{"compound": "Pt1 S4 Se2 Sn1 Ti1", "space_group": "Cm, #8", "method": "HSE06+D3", "mixing energy relative to Sn2PtS4Se2 and Ti2PtS4Se2 in the Cm structure [meV per atom]": 15.00}